Within RPBE, rock-salt TiN (space group Fm-3m) is found to have an a-axis length of 4.274 Å. When it is measured, a = 4.23 Å.

Within HSE06 hybrid DFT, wurtzite AlN co-doped with Be (4.17% of cation sites) and Ge (4.17% of cation sites) (zero pressure, one Al₄₄Be₂Ge₂N₄₈ SQS) (remark: not checked against measurements) is found to have an a-axis lattice parameter of 3.096 Å and a lattice parameter c of 4.957 Å.